Crystal, Symmetry, Case, Method, Remark, Result
Y substituting for Se in free-standing monolayer 1T-PtSe₂, -, -, HSE06 hybrid DFT, -, highest stable charge 1 e; lowest stable charge -1 e
CO⁺ + MoBr₂(CO) + 2e⁻ fragmentation channel of gas-phase MoBr₂(CO)₂ under electron impact, -, -, ωB97M-V//ωB97X-D3(BJ), not checked against measurements, thermochemical threshold energy at 0 K 15.76 eV
ceria (ceric oxide), "Fm3̄m, no. 225", point defect Ti_Ce, DD-RSH-CAM, this method missed its lab check on levels, emission width at 300 K (electron capture at charge +3) 0.86 eV
InP (F-43m) with Se on 3.7% of the P sites (7.3×10²⁰ cm⁻³), -, "periodic array of neutral dopants, at the undoped r2SCAN+rVV10 lattice, no spin-orbit coupling", LAK on r2SCAN geometries, the same calculation in HSE06 missed its lab check, calculated change in the band gap on doping (between the host-like band edges) -0.044 eV